Computed values

Task: estimate the r²SCAN shifted to the HSE06 gap result for BaCdScF7 in Cmcm.
Answer: onset of direct absorption at 1 per μm 7.52 eV, theoretical onset above band gap 0.36 eV, onset of direct absorption at 10 per μm 8.27 eV, direct absorption at 589 nm 0.00 per μm and efficiency of an ideal solar cell 0.5 μm thick by direct absorption 0.0 %